Calculated properties

Task: estimate the transition-state theory on r²SCAN+rVV10 result for the etch step (*Si)2(*SiF)SiF + HF(g) → (*Si)2SiF2 + *SiHF (HF breaking the Si-Si dimer bond; doped with P; P in place of a subsurface Si, two bonds from the site) on F-terminated Si(100)-(2×1) (one F per dimer atom) (A_cell = 1.18 nm²) (remark: this method missed its lab check on barriers; a state is metallic, and so sensitive to the k-mesh; for very heavy doping, and the dopant's effect is uncertain by about 0.1 eV).
Answer: log10 of the rate of crossing the barrier in s⁻¹ (from the gas at 1 Torr, per free site, 25 °C) -15.4, log10 of the rate of crossing the barrier in s⁻¹ (from the gas at 1 Torr, per free site, 250 °C) -7.4, log10 of the rate of crossing the barrier in s⁻¹ (from the gas at 1 Torr, per free site, 600 °C) -3.0, log10 of the rate constant of crossing the barrier in s⁻¹ (from the adsorbed state, 25 °C) -12.6, log10 of the rate constant of crossing the barrier in s⁻¹ (from the adsorbed state, 250 °C) -1.8 and log10 of the rate constant of crossing the barrier in s⁻¹ (from the adsorbed state, 600 °C) 3.8

Q: What does transition-state theory on rev-vdW-DF2//r²SCAN+rVV10 give for the etch step (*O)3Si(NH2) + H2O(g) → (*O)2Si(NH2)(OH) + *OH (H2O breaking the Si-O back bond) on single-silanol-terminated (101) surface of α-cristobalite SiO2 with a hydroxyl density of 4.9 nm⁻² (A_cell = 1.63 nm²) (remark: r2SCAN+rVV10 missed its lab check on barriers)?
A: The log10 of the rate of crossing the barrier in s⁻¹ (from the gas at 1 Torr, per free site, 25 °C) is -16.6, the log10 of the rate of crossing the barrier in s⁻¹ (from the gas at 1 Torr, per free site, 250 °C) is -8.8, the log10 of the rate of crossing the barrier in s⁻¹ (from the gas at 1 Torr, per free site, 600 °C) is -4.6, the log10 of the rate constant of crossing the barrier in s⁻¹ (from the adsorbed state, 25 °C) is -13.9, the log10 of the rate constant of crossing the barrier in s⁻¹ (from the adsorbed state, 250 °C) is -2.9 and the log10 of the rate constant of crossing the barrier in s⁻¹ (from the adsorbed state, 600 °C) is 3.0.

Task: estimate the transition-state theory on ωB97M-V//r²SCAN+rVV10 result for the reaction PH3(g) → PH2* + H* (dissociative adsorption) at the two atoms of one dimer (bare Ge and bare Ge) on otherwise H-passivated Si(001)-2×1 surface (in-plane supercell area 2.36 nm²) (remark: r2SCAN+rVV10 missed its lab check on barriers).
Answer: log10 of the rate of crossing the barrier in s⁻¹ (from the gas at 1 Torr, per free site, 400 °C) 1.5, log10 of the rate of crossing the barrier in s⁻¹ (from the gas at 1 Torr, per free site, 600 °C) 1.7, log10 of the rate of crossing the barrier in s⁻¹ (from the gas at 1 Torr, per free site, 800 °C) 1.9, log10 of the rate of crossing the barrier in s⁻¹ (from the gas at 1 Torr, per free site, 1000 °C) 2.1, log10 of the rate constant of crossing the barrier in s⁻¹ (from the adsorbed state, 400 °C) 5.0 and log10 of the rate constant of crossing the barrier in s⁻¹ (from the adsorbed state, 600 °C) 6.6